Computed values

We ran r²SCAN on C49-TiSi2 on Si(111), with segregated La and found that its γ_int is 0.99 J/m2.

When the ReO3/CdSe(0001) metal-semiconductor junction is calculated with r²SCAN, the γ_int is 0.16 J/m2.

When the PtSi/AlP(001) metal-semiconductor junction is calculated with r²SCAN, the γ_int is 0.65 J/m2.

When the Hf2Pd/3C-SiC(100) metal-semiconductor junction is calculated with r²SCAN, the γ_int is 0.96 J/m2.

When the GdB6/In2AsP(001) metal-semiconductor junction is calculated with r²SCAN, the γ_int is 0.31 J/m2.

We ran r²SCAN on NiGe on ZnO(0001) and found that its γ_int is 1.44 J/m2.

When the Ni2B/GaN(10-10) metal-semiconductor junction is calculated with r²SCAN, the γ_int is 1.80 J/m2.

When the NbSi2/ZnO(0001) metal-semiconductor junction is calculated with r²SCAN, the γ_int is -0.24 J/m2.

When the NiSi2/GaN(10-10) metal-semiconductor junction is calculated with r²SCAN, the γ_int is 1.44 J/m2.

We ran r²SCAN on LaIr5 on InP(110) and found that its γ_int is -0.77 J/m2.

We ran r²SCAN on NiGe on CdZnTe2(001) and found that its γ_int is 1.19 J/m2.

When the YRh2/ZnO(000-1) metal-semiconductor junction is calculated with r²SCAN, the γ_int is -2.40 J/m2.

When the Ru2Si/ZnS(110) metal-semiconductor junction is calculated with r²SCAN, the γ_int is 1.49 J/m2.

We ran r²SCAN on the CuS2/AlGaN2(000-1) metal-semiconductor junction and found that its γ_int is 1.00 J/m2.

We ran r²SCAN on the ZrRuSi/β-Ga2O3(100) metal-semiconductor junction and found that its γ_int is -1.45 J/m2.

We ran r²SCAN on TiB2 on 4H-SiC(0001) and found that its γ_int is 1.46 J/m2.

When the Pt3In/diamond(100) metal-semiconductor junction is calculated with r²SCAN, the γ_int is 4.23 J/m2.

When the Ti3Ir/GaN(10-10) metal-semiconductor junction is calculated with r²SCAN, the γ_int is -0.13 J/m2.

We ran r²SCAN on the Cr3Ge/GaAs(100) metal-semiconductor junction and found that its γ_int is 1.82 J/m2.

When the LaPt5/Ge(110) metal-semiconductor junction is calculated with r²SCAN, the γ_int is 0.06 J/m2.

When the ZrSi/Si(111) metal-semiconductor junction, with interfacial Ge is calculated with r²SCAN, the γ_int is 0.83 J/m2.

When the NbAl3/AlGaN2(10-10) metal-semiconductor junction is calculated with r²SCAN, the γ_int is 1.63 J/m2.

When HfOs on AlGaN2(0001) is calculated with r²SCAN, the γ_int is 1.68 J/m2.

When the YSi/SiGe(100) metal-semiconductor junction is calculated with r²SCAN, the γ_int is 0.82 J/m2.